Compound & Symmetry & Functional & Remark & Result \\
\hline
Ca1 Ga2 Pt1 & Cmcm, #63 & r2SCAN & - & Ca RMS displacement per axis at 298 K 0.100 Å; Pt RMS displacement per axis at 298 K 0.085 Å; Ga RMS displacement per axis at 298 K 0.098 Å \\
Ag2 Ga1 S4 Sc1 & I-4, #82 & r2SCAN & - & Ag RMS displacement per axis at 298 K 0.192 Å; Sc RMS displacement per axis at 298 K 0.123 Å; Ga RMS displacement per axis at 298 K 0.122 Å; S RMS displacement per axis at 298 K 0.134 Å \\
Ag2 Cd1 Ge1 Te4 & I-4, #82 & r2SCAN+rVV10 & - & Ag RMS displacement per axis at 298 K 0.191 Å; Cd RMS displacement per axis at 298 K 0.166 Å; Ge RMS displacement per axis at 298 K 0.121 Å; Te RMS displacement per axis at 298 K 0.142 Å \\
disodium diselenide & P6$_{3}$/mmc, #194 & r2SCAN+rVV10 & - & Na RMS displacement per axis at 298 K 0.151 Å; Se RMS displacement per axis at 298 K 0.135 Å \\
Ce2 N2 Se1 & P-3m1, #164 & r2SCAN & - & Ce RMS displacement per axis at 298 K 0.064 Å; N RMS displacement per axis at 298 K 0.083 Å; Se RMS displacement per axis at 298 K 0.081 Å \\
full-Heusler Fe2NbAl & Fm-3m & r2SCAN & - & Fe RMS displacement per axis at 298 K 0.054 Å; Nb RMS displacement per axis at 298 K 0.050 Å; Al RMS displacement per axis at 298 K 0.060 Å \\
Cd3 Mg2 S4 Te1 & I-4m2, #119 & r2SCAN+rVV10 & - & Mg RMS displacement per axis at 298 K 0.119 Å; Cd RMS displacement per axis at 298 K 0.137 Å; Te RMS displacement per axis at 298 K 0.131 Å; S RMS displacement per axis at 298 K 0.114 Å \\
Mg2 Mo1 O6 Ta1 & R3, #146 & r2SCAN+U & - & Mg RMS displacement per axis at 298 K 0.074 Å; Ta RMS displacement per axis at 298 K 0.054 Å; Mo RMS displacement per axis at 298 K 0.054 Å; O RMS displacement per axis at 298 K 0.073 Å \\
Cu3GeO2(PO4)2 & P21/m & r2SCAN & - & Cu RMS displacement per axis at 298 K 0.094 Å; Ge RMS displacement per axis at 298 K 0.070 Å; P RMS displacement per axis at 298 K 0.069 Å; O RMS displacement per axis at 298 K 0.097 Å \\
Ba3 In2 O11 Zn5 & F-43m, #216 & r2SCAN & - & Ba RMS displacement per axis at 298 K 0.097 Å; Zn RMS displacement per axis at 298 K 0.083 Å; In RMS displacement per axis at 298 K 0.073 Å; O RMS displacement per axis at 298 K 0.091 Å \\
Ni1 O6 U2 & P321, #150 & r2SCAN+U & - & Ni RMS displacement per axis at 298 K 0.072 Å; U RMS displacement per axis at 298 K 0.060 Å; O RMS displacement per axis at 298 K 0.088 Å \\
zinc selenite & Pbca, #61 & r2SCAN & - & Zn RMS displacement per axis at 298 K 0.100 Å; Se RMS displacement per axis at 298 K 0.088 Å; O RMS displacement per axis at 298 K 0.110 Å \\
Ag1 Cu1 Hg1 Sn1 Te4 & I-4, #82 & r2SCAN+rVV10 & - & Ag RMS displacement per axis at 298 K 0.177 Å; Cu RMS displacement per axis at 298 K 0.151 Å; Hg RMS displacement per axis at 298 K 0.173 Å; Sn RMS displacement per axis at 298 K 0.121 Å; Te RMS displacement per axis at 298 K 0.131 Å \\
C1 Hf2 Tl1 & P6$_{3}$/mmc, #194 & r2SCAN & - & Hf RMS displacement per axis at 298 K 0.055 Å; Tl RMS displacement per axis at 298 K 0.082 Å; C RMS displacement per axis at 298 K 0.065 Å \\
Ba1 Fe1 O6 Te1 & P312, #149 & r2SCAN+U & Force constants that were fitted to randomly displaced supercells do give a clearly imaginary mode, which these waves may have missed & Ba RMS displacement per axis at 298 K 0.099 Å; Fe RMS displacement per axis at 298 K 0.081 Å; Te RMS displacement per axis at 298 K 0.076 Å; O RMS displacement per axis at 298 K 0.101 Å \\
As1 Ba1 Ca1 Mg1 P1 & Cmc2$_{1}$, #36 & r2SCAN+rVV10 & - & Ba RMS displacement per axis at 298 K 0.111 Å; Ca RMS displacement per axis at 298 K 0.101 Å; Mg RMS displacement per axis at 298 K 0.100 Å; As RMS displacement per axis at 298 K 0.089 Å; P RMS displacement per axis at 298 K 0.101 Å \\
double perovskite Sr$_{2}$CoTeO$_{6}$ & - & r2SCAN+U & - & Sr RMS displacement per axis at 298 K 0.085 Å; Co RMS displacement per axis at 298 K 0.070 Å; Te RMS displacement per axis at 298 K 0.055 Å; O RMS displacement per axis at 298 K 0.094 Å \\
Ca8 N4 Se1 & F-43m, #216 & r2SCAN & - & Ca RMS displacement per axis at 298 K 0.112 Å; N RMS displacement per axis at 298 K 0.110 Å; Se RMS displacement per axis at 298 K 0.135 Å \\
α-indium(III) iodate & - & r2SCAN & - & In RMS displacement per axis at 298 K 0.104 Å; I RMS displacement per axis at 298 K 0.114 Å; O RMS displacement per axis at 298 K 0.140 Å \\
Al7 B1 N8 & Cm, #8 & r2SCAN & - & Al RMS displacement per axis at 298 K 0.055 Å; B RMS displacement per axis at 298 K 0.065 Å; N RMS displacement per axis at 298 K 0.058 Å \\
Ba2 P2 Zn1 & Ibam, #72 & r2SCAN+rVV10 & - & Ba RMS displacement per axis at 298 K 0.110 Å; Zn RMS displacement per axis at 298 K 0.107 Å; P RMS displacement per axis at 298 K 0.103 Å \\
Ir1 O6 Y3 & R-3, #148 & r2SCAN & - & Y RMS displacement per axis at 298 K 0.070 Å; Ir RMS displacement per axis at 298 K 0.057 Å; O RMS displacement per axis at 298 K 0.082 Å \\
Nb4 O5 & P4$_{2}$/nmc, #137 & r2SCAN & - & Nb RMS displacement per axis at 298 K 0.049 Å; O RMS displacement per axis at 298 K 0.065 Å \\
lanthanum yttrium sulfide & Pnma, #62 & r2SCAN+rVV10 & - & La RMS displacement per axis at 298 K 0.109 Å; Y RMS displacement per axis at 298 K 0.091 Å; S RMS displacement per axis at 298 K 0.111 Å \\